{"formula": "CuTa4Si", "sg": "#97", "xc": "DFT (r2SCAN)", "volume per atom [Å3/atom]": 16}
{"formula": "BeK2Si4O10", "sg": "#14", "xc": "DFT (r2SCAN)", "volume per atom [Å3/atom]": 14}